DFT results

| compound | system | method | remark | result |
|---|---|---|---|---|
| the gas-phase reaction Mg(NMe2)2 + NH3 → Mg(NH2)(NMe2) + HNMe2 | - | transition-state theory on PBE0-D3(BJ) | not checked against measurements; the saddle lies below the separated products; the reactants first form a complex; the barrier from the reactants' complex may be much higher; at the collision or kT/h limit | lg(k′/s⁻¹) at 400 °C and 100 Pa coreactant partial pressure, pseudo-first-order 6.9 |
| H-covered Si0.75Ge0.25(001)-2×1 | reaction H* + H* → H2(g) (recombinative desorption) at the two atoms of one dimer (Si-H and Si-H), 2.41 nm² slab cell | transition-state theory on HSE06-D3(BJ)//r2SCAN+rVV10 | r2SCAN+rVV10 missed its lab check on barriers; one random arrangement of the alloy | log10 of k in 1/s for the activated step at a temperature of 400 °C -5.8; log10 of k in 1/s for the activated step at a temperature of 600 °C -1.4; log10 of k in 1/s for the activated step at a temperature of 800 °C 1.4; log10 of k in 1/s for the activated step at a temperature of 1000 °C 3.3 |